First-principles data

With DFT-r2SCAN, we obtain for Ti4In (#71) a lattice constant a of 3.075 Å, a lattice constant b of 3.921 Å, a lattice constant c of 14.98 Å, a density of 5.630 g/cm³, a mean distance to the nearest neighbour of 2.840 Å and a mean distance from Ti to its 12 nearest neighbours of 2.940 Å.
Calculations on zircon-type HfSiO4 (under +4.5% shear between [110] and [001]) with RS-DDH yield a calculated smallest direct gap of 8.371 eV.
Calculations on TiSnO4 (#119) (+3% (001) biaxial strain) with DFT-PBEsol yield an energy relative to the unstrained cell of 15.70 meV/atom and a mean in-plane stress, positive in tension of 6.674 GPa.
With DFT-PBEsol, we obtain for Cs2HgBr (#63) a volume of 48.6 Å³/atom.
Calculations on CaLaLiS3 (#12) with DFT-PBEsol yield a formation energy of -1.94 eV/atom.
Calculations on Ag3PSe4 (#31) with DFT-r2SCAN yield a calculated smallest direct gap of 0.975 eV.
With DFT-HSE06, we obtain for CdVO3 (#63) a bulk modulus of 109 GPa.
Calculations on TaNb3AsBi3 (#25) (+1.2% [010] uniaxial strain) with DFT-r2SCAN yield a lattice constant a of 3.671 Å, a lattice constant b of 3.769 Å, a lattice constant c of 12.55 Å, a density of 11.10 g/cm³, a mean distance to the nearest neighbour of 2.784 Å and a shortest distance from Ta to its first shell of neighbours of 2.845 Å.
Calculations on K2MgBr2I2 (#139) with DFT-r2SCAN yield a highest zone-centre vibration of the computed cell of 214.2 cm⁻¹.
With DFT-PBEsol, we obtain for Ga2AlP3 (I-4m2) (at 4.5 GPa) a calculated smallest direct gap of 1.608 eV.
With DFT-r2SCAN, we obtain for ordered CdBr1.5Cl1.5 (#5) (under 0.5 GPa) a lowest optical phonon at the zone centre (negative if imaginary) of 34.71 cm⁻¹, a mean electronic relative permittivity of 3.465 and a long-wavelength refractive index (mean over directions) of 1.861.
With DFT-r2SCAN, we obtain for TiMo3Si2C6 (P3m1) (-0.75% uniaxial strain along [0001]) a lattice constant a of 3.166 Å, a lattice constant c of 16.53 Å, a density of 5.368 g/cm³, a mean distance to the nearest neighbour of 1.949 Å, a shortest distance from Ti to its first shell of neighbours of 1.977 Å and a longest distance from Ti to its first shell of neighbours of 2.118 Å.
Calculations on BeAg2TiSe4 (#121) (keeping the BeAg2TiS4 lattice) with DFT-HSE06 yield a calculated band gap of 1.57 eV.
Calculations on VZrCN (#166) with PBEsol+DMFT yield a largest lasting moment of a d shell in the paramagnet of 0.268 μB, a largest instantaneous moment of a d shell of 1.774 μB and a mass enhancement of the quasiparticles of 1.309.
With DFT-PBEsol, we obtain for TiSiC2 (#115) (remark: without LO-TO splitting) a highest zone-center phonon of 760 cm-1.
With DFT-PBEsol, we obtain for TiWIr6 (#123) a lowest optical phonon at the zone centre (negative if imaginary) of 121.3 cm⁻¹, a resistivity from phonons at 300 K (in the basal plane) of 8.978 μΩ cm, a resistivity from phonons at 300 K (along c) of 9.197 μΩ cm, an electron-phonon coupling constant λ of 0.226 and an electrons' mean free path at 300 K of 15.74 nm.
With PBEsol+D3(BJ)-ATM, we obtain for BeCdO2 (#115) a lowest optical phonon at the zone centre (negative if imaginary) of 160.8 cm⁻¹.
Calculations on TaCo2B2 (#69) with optB86b-vdW yield a calculated band gap of 0.00 eV.
Calculations on CaBiAsO6 (P312) with DFT-PBEsol yield a hole mass (harmonic mean over directions) of 3.724 m_e, a shear modulus (Hill average) of 49.34 GPa, a Young's modulus (Hill average) of 127.5 GPa, a highest zone-centre vibration of the computed cell of 639.1 cm⁻¹, an energy of mixing from CaBi2O6 and CaAs2O6 in the P-31m structure of 28.91 meV/atom and a Poisson's ratio (Hill average) of 0.292.
Calculations on FrAu3S2 (#164) with PET-MAD-S 1.6 (machine-learned potential) yield a formation energy of -0.56 eV/atom.
With DFT-r2SCAN, we obtain for MgZn5S4Se2 (#156) (+2% (0001) biaxial strain) (remark: without LO-TO splitting) a highest zone-center phonon of 384 cm-1.
With PET-MAD-S 1.6 (machine-learned potential), we obtain for Y2PtCu (#123) (remark: without LO-TO splitting) a highest zone-center phonon of 176 cm-1.
Calculations on CsLiCdS2 (#156) with DFT-PBEsol yield an electron effective mass of 0.21 m_e.
With DFT (LDA), we obtain for Ag2CdI4 (#111) a calculated smallest direct gap of 1.504 eV.